Simulation summary

MoOBr3(ads) on the mixed Mo–Si termination of tetragonal MoSi2(110) by rev-vdW-DF2 => intra-adsorbate Mo–O bond length 1.82 Å